Yb₂SrO₄ [Pnma, orthorhombic]
functional: DFT (r2SCAN)
C11: 191 GPa
C12: 73.8 GPa
C13: 75.2 GPa
C22: 293 GPa
C23: 86.6 GPa
C33: 241 GPa